DFT results

Compound	Space group	Case	Functional	Result
TlInSe2 (thallium indium diselenide)	R-3m	(0001) surface	DFT-r2SCAN	ionization potential (IP) 4.22 eV
MgGeWO6	P4_2nm	temperature: 300, mass of: W, mass: 48.0	Boltzmann equation in r²SCAN+U, with W's mass set to 48	κ_l,avg (300 K, BTE, r2SCAN+U, mass of one element modified) 11.87 W/(m·K); largest eigenvalue of the κ_l tensor at 300 K (Peierls–Boltzmann equation, r2SCAN+U, mass of one species rescaled) 12.52 W/(m·K); minimum over directions of the lattice thermal conductivity κ_l at 300 K from r2SCAN+U Boltzmann transport with mass substitution on one element 10.56 W/(m·K); κ_L,max/κ_L,min at 300 K with the mass of one element modified (r²SCAN+U, BTE) 1.19; average κ_L without isotope scattering at 300 K (r2SCAN+U BTE, one element's mass changed) 12.06 W/(m·K); mean relative phonon linewidth at 300 K (BTE, r2SCAN+U, one element's mass changed) 1.60 %
ScIrSb	F-43m	-	DFT-r2SCAN	crystallographic density D_x 9.49 g/cm^3; formation energy with respect to competing phases -81 meV per atom; atomisation energy per atom 5.54 eV/atom; DOS at the Fermi level 0.82 per eV per atom
LiTi3O4	C2/m	-	DFT-r2SCAN	crystallographic density D_x 4.85 g/cm^3; formation energy with respect to competing phases 79 meV per atom; atomisation energy per atom 6.12 eV/atom; DOS at the Fermi level 0.26 per eV per atom